We ran DFT (PBEsol) on a sheet of HfSSe (+1.6% biaxial strain in its plane) and found that its minimum optical phonon frequency ω_min at the Γ point (imaginary modes negative) is 110.5 cm^-1. When orthorhombic beryllium cobalt oxide BeCo2O3 [Imm2, no. 44] is calculated with DFT (PBE) (remark: not the ground state), the E_f is -1.31 eV per atom.